Simulation summary

Calculations on a surface N atom (bonded to 3 Al, and to Si of the adsorbate; 0.1 Å above the adsorbate-free surface's top heavy atom) beside reacted SiH2Cl2 (split into ClH2Si (on Al and N) and Cl (on Al)) on bare AlN(10-10) (coverage 1.08 per nm²) with r2SCAN+rVV10 (remark: other products may be lower) yield a smallest bond length d(N–Al) of 1.95 Å, a length of the longest nitrogen–aluminum bond of 1.96 Å and a N–Si bond length to the adsorbate of 1.73 Å.